Calculated properties

Crystal  Case  Functional  Partial charge on Ru from IAO population analysis [e]  Intrinsic atomic orbital charge on the ethanolamine ligand [e]  Average IAO charge per water ligand [e]  IAO charge on the hydroxide ligand [e]  Maximum hydrogen IAO charge [e]
[Ru(C$_2$H$_7$NO)(OH)(H$_2$O)$_4$]⁺ dissolved in water  octahedral, singlet, ligand bound by 1 amine N, protonated at alcohol O; ligand, in any protonation state: ethanolamine  ωB97M-V/SMD//B3LYP-D4 with no outer waters  0.85  0.19  0.13  -0.58  0.432